Simulation summary

orthorhombic MgSiN2 [Pna21] by r2SCAN+rVV10 -> ρ 3.16 g/cc, energy above the convex hull of competing phases -215 meV/atom, energy of cohesion 5.48 eV atom⁻¹ [measured: density 3.14 g/cm³ (ceramic, 300 K)]